Simulation summary

| Formula | Symmetry | Case | measured | Functional | Remark | Result |
|---|---|---|---|---|---|---|
| Ta4Mo3 | I4/mmm | -1% uniaxial strain along [100] | - | DFT-PBEsol | - | power reflection coefficient at 589 nm 56.58 %; real part of the complex refractive index at 589 nm 3.454; extinction coefficient k at 589 nm 3.462; real part of the complex refractive index at 193 nm 1.013; extinction coefficient k at 193 nm 3.189 |
| monoclinic SnSi5N8 | Pm, No. 6 | +2.25% shear, axes [010] and [001] | - | DD-RSH-CAM | - | power reflection coefficient at 589 nm 10.30 %; real part of the complex refractive index at 589 nm 1.945; extinction coefficient k at 589 nm 0.000; real part of the complex refractive index at 193 nm 2.342; extinction coefficient k at 193 nm 0.144 |
| orthorhombic InGa3PSb3 | Amm2, No. 38 | (100) in-plane biaxial strain of -1.5% | - | DFT-PBEsol | - | power reflection coefficient at 589 nm 43.70 %; real part of the complex refractive index at 589 nm 4.254; real part of the complex refractive index at 193 nm 0.778; extinction coefficient k at 193 nm 2.321 |
| rhombohedral BaNiCl6 | R-3m, No. 166 | at p = 4 GPa | - | BEEF-vdW | - | power reflection coefficient at 589 nm 25.67 %; real part of the complex refractive index at 589 nm 1.452; extinction coefficient k at 589 nm 1.342; real part of the complex refractive index at 193 nm 2.140; extinction coefficient k at 193 nm 0.201 |
| cubic MgTaCo2 | Fm-3m, No. 225 | at the lattice parameters of MgTaIr2 | - | DFT-PBEsol | - | power reflection coefficient at 589 nm 55.18 %; real part of the complex refractive index at 589 nm 3.826; extinction coefficient k at 589 nm 3.294; real part of the complex refractive index at 193 nm 1.384; extinction coefficient k at 193 nm 1.955 |
| trigonal Ti2MoS2Se4 | P3m1, No. 156 | - | - | rVV10 | - | power reflection coefficient at 589 nm 36.82 %; real part of the complex refractive index at 589 nm 3.666; extinction coefficient k at 589 nm 1.200; real part of the complex refractive index at 193 nm 1.099; extinction coefficient k at 193 nm 1.566 |
| tetragonal Sc2Cu2Al | P4/mbm, No. 127 | at the lattice parameters of Sc2Cu2In | - | DFT-PBEsol | - | power reflection coefficient at 589 nm 59.01 %; real part of the complex refractive index at 589 nm 2.555; extinction coefficient k at 589 nm 3.506; real part of the complex refractive index at 193 nm 1.262; extinction coefficient k at 193 nm 2.234 |
| Cd2Sn2STe3 | P4mm | on the lattice of Pb2Sn2STe3 | - | DFT (r2SCAN) | - | power reflection coefficient at 589 nm 47.06 %; real part of the complex refractive index at 589 nm 3.522; real part of the complex refractive index at 193 nm 1.161; extinction coefficient k at 193 nm 1.623 |
| LaBiAl2O6 | P-3m1 | on the lattice of LaYAl2O6 | - | evGW0+BSE | - | power reflection coefficient at 589 nm 13.34 %; real part of the complex refractive index at 589 nm 2.151 |
| rhombohedral Ba2SrIn3Ge3H3 | R3, No. 146 | at the lattice parameters of Ba2SrIn3Sn3H3 | - | HSE12 | - | power reflection coefficient at 589 nm 45.02 %; real part of the complex refractive index at 589 nm 4.622; extinction coefficient k at 589 nm 1.421; real part of the complex refractive index at 193 nm 0.819; extinction coefficient k at 193 nm 1.748 |
| Ba2YZrO6 | C2/m | +0.75% biaxial strain in the (010) plane | - | DFT-PBEsol | - | power reflection coefficient at 589 nm 7.367 %; real part of the complex refractive index at 589 nm 1.742; extinction coefficient k at 589 nm 0.057; real part of the complex refractive index at 193 nm 2.514; extinction coefficient k at 193 nm 1.084 |
| Au2ZnSnS4 | I-42m | on the lattice of Ag2ZnSnS4 | - | DFT-PBEsol | - | power reflection coefficient at 589 nm 25.36 %; real part of the complex refractive index at 589 nm 2.817; extinction coefficient k at 589 nm 0.727; real part of the complex refractive index at 193 nm 2.148; extinction coefficient k at 193 nm 1.761 |
| trigonal Ga2B2N3As | P3m1, No. 156 | at p = 6 GPa | - | LAK | - | power reflection coefficient at 589 nm 70.95 %; real part of the complex refractive index at 589 nm 0.884; extinction coefficient k at 589 nm 2.937; real part of the complex refractive index at 193 nm 1.440; extinction coefficient k at 193 nm 1.746 |
| cubic Na2HgF6 | Fm-3m, No. 225 | - | - | DFT (r2SCAN) | - | power reflection coefficient at 589 nm 29.71 %; real part of the complex refractive index at 589 nm 2.561; extinction coefficient k at 589 nm 1.376; real part of the complex refractive index at 193 nm 1.469; extinction coefficient k at 193 nm 0.183 |
| trigonal HfMn3Ga8 | P3m1, No. 156 | at p = 3 GPa | - | DFT (r2SCAN) | - | power reflection coefficient at 589 nm 64.57 %; real part of the complex refractive index at 589 nm 3.606; extinction coefficient k at 589 nm 4.415; real part of the complex refractive index at 193 nm 0.926; extinction coefficient k at 193 nm 2.721 |
| post-perovskite MgSiO3 | - | - | MgSiO3 (enstatite (orthorhombic)): refractive index = 1.65 (at 589 nm, single value) | LAK | - | power reflection coefficient at 589 nm 7.228 %; real part of the complex refractive index at 589 nm 1.735; extinction coefficient k at 589 nm 0.000; real part of the complex refractive index at 193 nm 1.937; extinction coefficient k at 193 nm 0.043 |
| K2N2F | C2/m | - | - | DFT (r2SCAN) | - | power reflection coefficient at 589 nm 0.172 %; real part of the complex refractive index at 589 nm 0.929; extinction coefficient k at 589 nm 0.036; real part of the complex refractive index at 193 nm 1.525; extinction coefficient k at 193 nm 0.100 |
| hexagonal Hf3In | P63/mmc, No. 194 | - | - | DFT (r2SCAN) | - | power reflection coefficient at 589 nm 49.30 %; real part of the complex refractive index at 589 nm 2.863; real part of the complex refractive index at 193 nm 1.681; extinction coefficient k at 193 nm 2.046 |
| tetragonal Ba2CuFeO3S | P4/nmm, No. 129 | -3.6% biaxial strain parallel to (100), zero out-of-plane strain | - | DFT (r2SCAN) | - | power reflection coefficient at 589 nm 20.00 %; real part of the complex refractive index at 589 nm 2.612; extinction coefficient k at 589 nm 0.116; real part of the complex refractive index at 193 nm 2.048; extinction coefficient k at 193 nm 0.986 |
| trigonal Hf3Ta2WN6 | P3m1, No. 156 | +3% axial strain in the [11-20] direction | - | r2SCAN-L | - | power reflection coefficient at 589 nm 39.52 %; real part of the complex refractive index at 589 nm 2.966; extinction coefficient k at 589 nm 1.972; real part of the complex refractive index at 193 nm 2.628; extinction coefficient k at 193 nm 1.684 |
| CoSbTe | Pmn21 | on the lattice of IrSbTe | - | OFR2 | - | power reflection coefficient at 589 nm 56.60 %; real part of the complex refractive index at 589 nm 4.421; extinction coefficient k at 589 nm 3.370; real part of the complex refractive index at 193 nm 1.252; extinction coefficient k at 193 nm 1.877 |
| α-WO3 | P4/ncc, No. 130 | - | - | DFT (r2SCAN) | doubtful | power reflection coefficient at 589 nm 25.40 %; extinction coefficient k at 589 nm 0.144 |
| hexagonal WNi3 | P63/mmc, No. 194 | (11-20) in-plane biaxial strain of +3.6% | - | DFT (r2SCAN) | - | power reflection coefficient at 589 nm 66.23 %; real part of the complex refractive index at 589 nm 4.605; extinction coefficient k at 589 nm 4.809; real part of the complex refractive index at 193 nm 1.072; extinction coefficient k at 193 nm 2.203 |
| Ag3Sn | P63/mmc | - | - | DFT-PBEsol | - | power reflection coefficient at 589 nm 73.94 %; real part of the complex refractive index at 589 nm 2.087; extinction coefficient k at 589 nm 4.743; extinction coefficient k at 193 nm 1.606 |